Simulation summary

Within vdW-DF2, 3-hexyne adsorbed on W(110), with half a layer of O in threefold hollows (2×1) (not dissociated, surface concentration 0.88E14 cm-2) (remark: a bond of the surface opens) is found to have a length of the shortest adsorbate-to-surface C-W bond of 2.25 Å.